Simulation summary

We ran PW91 on ordered BaTe0.25S0.75 in #221 (remark: doubtful: it includes the strain energy of another functional's geometry) and found that its mixing enthalpy with respect to Fm-3m BaS and Fm-3m BaTe is 72.43 meV per atom.